DFT results

Crystal & Symmetry & System & Theory & Remark & Result \\
\hline
monoclinic AlBP4Sc2 & Cm & - & PBEsol & - & average bond length from Sc to its 4 closest atoms 2.566 Å \\
trigonal BGaP2 & P3m1 & neutral B self-interstitial (B(i)), 36-atom supercell, elemental reference states & PBE & doubtful: it includes the strain energy of another functional's geometry & E_form 2.89 eV \\